Crystal; Space group; Case; observed; Functional; Remark; Result
PtPdSi; No. 129; neutral Pt_{Pd} center, 24-atom cell; -; r2SCAN; -; largest shift of a host atom 0.042 Å
AlAsO4; No. 65; -; AlAsO4 (P3121): formation enthalpy = -1431.1 kJ/mol (298.15 K); vdW-DF-cx; doubtful: it includes the strain energy of another functional's geometry; energy of formation -1.96 eV per atom
In4AlP2Sb3; No. 44; (010) facet, 6.6 Å film; -; r2SCAN; doubtful: the gap is so narrow that the bands may be crossed or inverted; calculated smallest direct gap 0.508 eV
CaPS3; P21/c; Ge substituting for P, 1 in 8; -; PBEsol; -; "net spin moment of the cell 0.989 μB; largest spin moment on one atom 0.080 μB"
NaCdVO4; Cmcm; P substituting for O (2-fold site), 1 in 16; -; PBEsol; -; net spin moment of the cell 1 μB
CsRbMgSn; No. 38; neutral Va_{Mg} center, 32-atom cell; -; HSE06; -; "mean outward shift of the defect site's first shell of neighbours 0.078 Å; largest shift of a host atom 0.127 Å"
TiCo4Al3; No. 139; -; -; r2SCAN; -; "lattice constant a 4.044 Å; lattice constant c 11.48 Å"
Ga2ScAlO6; R3; -; -; TASK; -; mean electron mass 0.45 electron masses
Rb3As2; No. 15; -; -; HSE06; -; density of states within about 0.4 eV of the Fermi level 0.762 states/eV per atom
Cs2MgI4; No. 139; (100) facet, 14.5 Å film; -; HSE03; -; ionization potential 5.61 eV
Y5SiSe5; No. 12; (100) facet, 18.2 Å film; -; r2SCAN+SOC; -; density of states within about 0.2 eV of the Fermi level 0.299 states/eV per atom
ordered AlAs0.25Sb0.75; No. 121; neutral Va_{Sb} center (site 2 of 3), 32-atom cell, from the pure elements; -; HSE06; doubtful: it includes the strain energy of another functional's geometry; defect formation energy 3.98 eV
Sr2HgAsSb; Cmc21; (010) surface, 16.7 Å film; -; r2SCAN; -; electron affinity 2.21 eV
Mg3YCu3; No. 176; (0001) facet, 4.4 Å film; -; HISS; -; work function 3.95 eV
Co3CuAl; No. 10; -; -; PET-OMat-S (machine-learned potential); -; volume 11.6 Å³ per atom
Ba3Nb2S7; No. 139; -; -; N12; -; density of states within about 0.4 eV of the Fermi level 0.269 states/eV per atom